Calculated properties

Calculations on ZnCu₂SiSeS₃ (Cm) with r2SCAN+rVV10 yield a minimum swap energy ΔE_swap over pairs of unlike atoms of 0.22 eV.